DFT results

Formula, Space group, Theory, Directionally averaged hole effective mass (harmonic mean) [mₑ]
TiWO5, Pmn21, DFT-r2SCAN, 2.345